{"formula": "a-GaZnO (Ga:Zn = 1:5)", "case": "Zn atom (neighbours O at 1.91, 1.98 and 2.05 Å; nearest metal Zn at 2.81 Å; 2.03 Å from the defect) with the most spin in its sphere at an O vacancy holding one H (charge 0; as H on metal; the missing O was bonded to 5 Zn; nearest metals Zn at 2.0 Å, Zn at 2.2 Å, Zn at 2.2 Å, Zn at 2.4 Å and Zn at 2.4 Å)", "xc": "r²SCAN", "remark": "not checked against measurements; a learned potential made the glass; it may ionize in a larger cell; the isotropic part lacks core polarization; this form is never the stable one in HSE06", "⁶⁷Zn isotropic hf coupling [MHz]": 331, "principal ⁶⁷Zn hyperfine coupling constant of smallest magnitude [MHz]": 319, "⁶⁷Zn hyperfine principal value (intermediate in magnitude) [MHz]": 323, "largest-magnitude principal value of the ⁶⁷Zn hyperfine tensor [MHz]": 350}
{"formula": "Hf(NH)Cl4* + H* -> Hf(NH)Cl3* + HCl* on Hf/N-terminated HfN (100)", "xc": "harmonic transition-state theory on optB88-vdW//rev-vdW-DF2", "remark": "the same calculation in rev-vdW-DF2 missed its lab check on barriers; the program warned about an electronic state; only an estimate, as no saddle converged; a reactant or product has no intact minimum", "200 °C forward rate constant per site at unit coverages, log10(k/s⁻¹)": -17.3, "300 °C forward rate constant per site at unit coverages, log10(k/s⁻¹)": -11.9, "400 °C forward rate constant per site at unit coverages, log10(k/s⁻¹)": -8.1}
{"formula": "P42/nmc tetragonal HfO2 containing 6.25% yttrium and 6.25% tantalum on the metal sites", "case": "clamped to the polar phase's (001) plane at 0% biaxial strain, in its own lowest orientation, one quasi-random Hf28Y2Ta2O64 cell", "xc": "LDA", "remark": "not checked against measurements; the tetragonal cell is distorted, and is tetragonal only on average", "⟨ε_∞⟩": 5.18}
{"formula": "Si44N62H26 model of a-SiN:H with 20% hydrogen content", "case": "reaction Si-H + CH3OH → Si-OCH3 + H2 of one molecule with one Si-H bond, at one 1.47 Å bond picked for a low transition state, with the attacked Si bonded to 1 H and 3 N, and the leaving H to 1 Si", "xc": "r2SCAN on r2SCAN+rVV10 geometries", "remark": "the same calculation in r2SCAN+rVV10 missed its lab check on reaction energies; the glass is a bond-switching model", "reaction energy (relative to the gas-phase molecule and pristine glass, by-product in the gas phase, negative if exothermic) [eV]": -0.65}
{"formula": "orthorhombic Y3Ge5", "case": "r2SCAN structure, axes a < c < b", "xc": "HSE06 + Boltzmann transport with a constant mean free path", "remark": "not checked against measurements", "transverse orbital magnetoresistance ratio averaged over three axes for field times mean free path of 100 T nm [%]": 3.1, "transverse orbital magnetoresistance ratio averaged over three axes for field times mean free path of 1000 T nm [%]": 66, "longitudinal orbital magnetoresistance Δρ/ρ at Bℓ = 100 T nm, averaged over three axes [%]": 1.1, "longitudinal orbital magnetoresistance Δρ/ρ at Bℓ = 1000 T nm, averaged over three axes [%]": 16}
{"formula": "aqueous reaction SiF3-N(SiH3)2 + H2F3⁻ (Si–N scission, SiN_x cluster model)", "case": "3 further explicit waters, etchant at 1 mol/L, associative path", "xc": "r2SCAN-D4/SMD//B3LYP-D4", "remark": "this method missed its lab check; no saddle was found, so a constrained structure stands in for it", "relative Gibbs energy of TS4 (Si-N bond breaking, 25 °C, separated reactants set to zero) [kJ mol⁻¹]": -59.0}
{"formula": "the gas-phase dissociative ionization e⁻ + AlH(OSiH3) → AlH + SiH3O⁺ (rearranged) + 2 e⁻", "xc": "PBE0-D3(BJ)//ωB97X-D3(BJ)", "remark": "not checked against measurements", "minimum energy thermochemically required for the reaction at 0 K [eV]": 10.56}
{"formula": "3C-SiC", "case": "F incorporated on the C sublattice, 3C polytype, charge +2, spin 1/2, about C3v symmetry, nucleus: C with 4 Si at 1.88 to 1.89 Å, 3.57 Å from the atom with the most spin, mean of 3 alike", "xc": "r2SCAN on HSE06 geometries", "remark": "probably depends on the cell's size; in a test radical the isotropic part was over 25% off the all-electron value", "isotropic HFCC for ¹³C [MHz]": 9.82, "b(¹³C) (where A∥ = a + 2b) [MHz]": 0.06}
{"formula": "Si(100)-(2×1), with one H on each dimer atom", "case": "reaction Si-H* + AlMe2(OiPr) → Si-Me* + AlHMe(OiPr) (ligand's swap with surface hydrogen), 1.18 nm² cell", "xc": "r2SCAN+rVV10", "remark": "so low a frequency is only rough", "lower bound on the magnitude of the unstable-mode frequency at the transition state [1/cm]": 177}
{"formula": "a-InZnO (In:Zn = 2:1)", "case": "O atom (bonded to 4 In; 3.32 Å from the defect) at an O vacancy holding two H (charge +2; as one H on metal and a hydroxyl; the missing O was bonded to 2 In and 2 Zn; nearest metals In at 2.0 Å, Zn at 2.1 Å, In at 2.7 Å, Zn at 3.3 Å and Zn at 3.4 Å)", "xc": "r²SCAN", "remark": "not checked against measurements; a learned potential made the glass; without the cell's charged background, about 0.2 eV higher per unit of positive charge; with the core hole its sign may differ", "initial-state O 1s binding energy relative to the average for oxygen in the defect-free film [eV]": 0.37, "initial-state chemical shift of the O 1s XPS binding energy from the same atom's defect-free value [eV]": 0.01}
{"formula": "amorphous 5:1:3 indium-gallium-zinc oxide", "case": "O vacancy (charge +1; the missing O was bonded to 3 In and 1 Zn; nearest metals In at 1.9 Å, In at 2.1 Å, In at 2.7 Å, Zn at 2.7 Å and In at 3.6 Å)", "xc": "r²SCAN", "remark": "not checked against measurements; a learned potential made the glass; it may ionize in a larger cell; this form is never the stable one in HSE06", "rms EPR linewidth ΔB_rms (whole pattern, In, Ga and H hyperfine structure) [mT]": 252.1, "square root of the second central moment of the full EPR spectrum due to In, Ga and H hyperfine interactions without the nucleus contributing most [mT]": 51.5, "spin-density participation ratio normalised to a cell of about 170 atoms": 0.056}
{"formula": "AlN(0001) slab in which three of every four top aluminum atoms carry NH2 and the fourth carries NH3", "case": "bis(ethylbenzene)molybdenum adsorbed, 1.00 nm² cell", "xc": "r2SCAN+rVV10", "remark": "the polar slab has an unscreened field", "dipole moment change per cell upon adsorption (positive end outward = positive) [e Å]": -0.03, "ZPVE contribution to the adsorption energy [eV]": 0.01, "adsorption entropy ΔS_ads at 250 °C and 1 bar, harmonic approximation [J/(mol K)]": -191}
{"formula": "InGaZnO4", "sg": "P2/m, No. 10", "case": "Zn antisite on the Ga site adjacent to Sn incorporated on the In sublattice, Ga and Zn ordered in rows, charge +1, spin 1/2, on the In site with 6 O at a mean 2.19 Å, about Cs symmetry, nucleus: Ga with 5 O at 1.89 to 2.00 Å, 1.94 Å from the atom with the most spin", "xc": "HSE", "remark": "the isotropic part lacks core polarization", "isotropic hf interaction constant a of ⁶⁹Ga [MHz]": -68.7, "b(⁶⁹Ga) (axial hf term, A∥ = a + 2b) [MHz]": 1.11}
{"formula": "thiophene adsorbed on Ru(0001), with a full layer of H in fcc hollows", "case": "coverage 0.99 per nm², intact", "xc": "r2SCAN+rVV10", "remark": "not checked against measurements", "adsorption energy, defined as E(adsorbate/surface) − E(surface) − E(free adsorbate) [eV]": -0.54}
{"formula": "gaseous Ru(CO)⁺", "case": "cation of: carbonylruthenium", "xc": "ωB97M-V//ωB97X-D3(BJ)", "ground-state multiplicity": 4}
{"formula": "GaP", "case": "Ge incorporated on the Ga sublattice, charge +1, no free-carrier scattering, 1e20 defects/cm³", "xc": "r2SCAN + T-matrix and Boltzmann transport", "remark": "this method missed its lab check on dopants that give free carriers; the defect's scattering is probably a little low", "lattice thermal conductivity κ_L at 200 K [W/(m K)]": 156, "lattice thermal conductivity κ_L at 400 K [W/(m K)]": 67.8, "lattice thermal conductivity κ_L at 600 K [W/(m K)]": 41.0}